* copper germanium sulphide (Cu$_{2}$GeS$_{3}$) in Imm2, Ge-site Pt, 1 in 5: HSE06 electronic DOS in a window of about ±0.4 eV centered on the Fermi energy 0.108 states/eV per atom
* Pt$_{6}$AgIn in P4/mmm, neutral missing In atom, 32-atom cell: HSE06 electronic DOS in a window of about ±0.4 eV centered on the Fermi energy 0.656 states/eV per atom
* CaAuBi in R$\bar{3}$m: rSCAN electronic DOS in a window of about ±0.4 eV centered on the Fermi energy 0.168 states/eV per atom
* Sr$_{2}$YAg$_{2}$ in P4/mbm: rev-vdW-DF2 electronic DOS in a window of about ±0.4 eV centered on the Fermi energy 0.898 states/eV per atom
* Mn$_{3}$Fe$_{4}$ in R3, Fe-site Al (site 2 of 2), 1 in 20: PBEsol (remark: doubtful) electronic DOS in a window of about ±0.4 eV centered on the Fermi energy 1.318 states/eV per atom, electron spin polarization in an energy window around E$_{F}$ 34.67 %, total spin moment m$_{s}$ of the cell 47.96 μ_B, maximum spin magnetic moment on a single atom 2.150 μ_B
* TiSnSe$_{4}$ in P$\bar{3}$m1: rVV10 electronic DOS in a window of about ±0.4 eV centered on the Fermi energy 0.367 states/eV per atom
* VPt$_{2}$Pd in P4/mmm, neutral vanadium antisite on the Pd site, 32-atom cell: r2SCAN electronic DOS in a window of about ±0.4 eV centered on the Fermi energy 0.847 states/eV per atom, electron spin polarization in an energy window around E$_{F}$ 63.87 %, total spin moment m$_{s}$ of the cell 14.4 μ_B, maximum spin magnetic moment on a single atom 1.817 μ_B
* IrCuO$_{4}$ in I4$_{1}$md: r2SCAN electronic DOS in a window of about ±0.4 eV centered on the Fermi energy 0.557 states/eV per atom
* Ca$_{3}$Ni$_{6}$Cu$_{2}$Al in C2/m, neutral missing Ca atom (16-fold site), 36-atom cell: PBEsol electronic DOS in a window of about ±0.4 eV centered on the Fermi energy 0.697 states/eV per atom
* Cu$_{6}$SnO$_{8}$ in Fm$\bar{3}$m, neutral interstitial O, 30-atom cell: LDA electronic DOS in a window of about ±0.4 eV centered on the Fermi energy 0.532 states/eV per atom
* Ca3In12Sn in P4/mmm, Cd substituting for In (site 1 of 5), 1 in 24: PBEsol electronic DOS in a window of about ±0.4 eV centered on the Fermi energy 0.472 states/eV per atom
* niobium digermanide (NbGe$_{2}$) in P3$_{2}$12: HISS electronic DOS in a window of about ±0.4 eV centered on the Fermi energy 0.273 states/eV per atom
* Hf$_{3}$Ti$_{4}$N$_{7}$ in R3m, N-site O (site 1 of 7), 14.3% O: r2SCAN electronic DOS in a window of about ±0.4 eV centered on the Fermi energy 0.406 states/eV per atom
* ordered ZrW$_{0.5}$Mo$_{0.5}$C$_{2}$ in P2/m: SOGGA electronic DOS in a window of about ±0.4 eV centered on the Fermi energy 0.315 states/eV per atom
* vanadyl molybdate (VMoO$_{5}$) in P4/n, Mo-site Gd, 1 in 4: HSE06 (remark: doubtful: the average over energy may be far from the value at the Fermi level itself, and can even change the other way) electronic DOS in a window of about ±0.4 eV centered on the Fermi energy 0.090 states/eV per atom
* Co$_{2}$Ga$_{2}$Sn in P$\bar{3}$m1: revTPSS electronic DOS in a window of about ±0.4 eV centered on the Fermi energy 0.727 states/eV per atom
* ZrVPt$_{6}$ in P4/mmm, neutral missing Pt atom (next to 8 Pt and 4 Zr), 32-atom cell: PBEsol electronic DOS in a window of about ±0.4 eV centered on the Fermi energy 0.739 states/eV per atom, electron spin polarization in an energy window around E$_{F}$ 60.48 %, maximum spin magnetic moment on a single atom 1.339 μ_B
* MnCr$_{2}$GeTe$_{6}$ in R3: MGGAC electronic DOS in a window of about ±0.4 eV centered on the Fermi energy 0.309 states/eV per atom, electron spin polarization in an energy window around E$_{F}$ 58.87 %, maximum spin magnetic moment on a single atom 3.898 μ_B
* Ti$_{4}$N$_{2}$PSb in P$\bar{6}$m2, neutral missing Sb atom, 32-atom cell: TM electronic DOS in a window of about ±0.4 eV centered on the Fermi energy 0.546 states/eV per atom
* ZrTi$_{2}$PtSi$_{4}$ in Pm, Pt-site Ag, 1 in 4: r²SCAN+rVV10 electronic DOS in a window of about ±0.4 eV centered on the Fermi energy 0.534 states/eV per atom
* NbSn$_{4}$S$_{6}$Se$_{4}$ in P3m1, S-site Br (site 2 of 6), 1 in 24: r²SCAN+D3(BJ) electronic DOS in a window of about ±0.4 eV centered on the Fermi energy 0.236 states/eV per atom
* PtPd$_{5}$Ag$_{4}$ in P4/mmm, Pd-site Au (site 1 of 3), 1 in 20: PBEsol electronic DOS in a window of about ±0.4 eV centered on the Fermi energy 0.820 states/eV per atom
* La6IrRhO14 in C2/m: N12 electronic DOS in a window of about ±0.4 eV centered on the Fermi energy 0.601 states/eV per atom, electron spin polarization in an energy window around E$_{F}$ -2.92 %, maximum spin magnetic moment on a single atom 0.085 μ_B
* CrPt$_{5}$P in P4/mmm, Cr-site Co, 1 in 4: OFR2 electronic DOS in a window of about ±0.4 eV centered on the Fermi energy 0.659 states/eV per atom, electron spin polarization in an energy window around E$_{F}$ 48.45 %, total spin moment m$_{s}$ of the cell 12.75 μ_B, maximum spin magnetic moment on a single atom 3.215 μ_B
* ZrAl$_{8}$B$_{18}$ in C2/c, middle pair: HSE06 electronic DOS in a window of about ±0.4 eV centered on the Fermi energy 0.117 states/eV per atom
* Hf$_{2}$Nb$_{2}$CN$_{3}$ in P4/mmm, Hf-site Zr (next to 6 N), 1 in 8: HSE06 electronic DOS in a window of about ±0.4 eV centered on the Fermi energy 0.348 states/eV per atom
* Zr$_{3}$Cr$_{8}$Al in P3m1: LDA electronic DOS in a window of about ±0.4 eV centered on the Fermi energy 1.033 states/eV per atom
* TiV$_{2}$Sn in P4$_{2}$/mmc, neutral Sn antisite on the Ti site, 32-atom cell: OFR2 electronic DOS in a window of about ±0.4 eV centered on the Fermi energy 1.185 states/eV per atom
* Sr2MgIr4Sb3 in P-4m2, neutral Sr vacancy, 30-atom cell: r2SCAN electronic DOS in a window of about ±0.4 eV centered on the Fermi energy 0.481 states/eV per atom
* Co$_{2}$PtCu$_{4}$Al$_{3}$ in P3m1: PBEsol electronic DOS in a window of about ±0.4 eV centered on the Fermi energy 0.810 states/eV per atom, electron spin polarization in an energy window around E$_{F}$ -22.96 %, maximum spin magnetic moment on a single atom 1.075 μ_B
* Ni$_{2}$In$_{3}$ in P$\bar{3}$m1, Ni-site Li, 1 in 12: AM05 electronic DOS in a window of about ±0.4 eV centered on the Fermi energy 0.347 states/eV per atom
* WTiMo2Te8 in P-6m2: r2SCAN electronic DOS in a window of about ±0.4 eV centered on the Fermi energy 0.228 states/eV per atom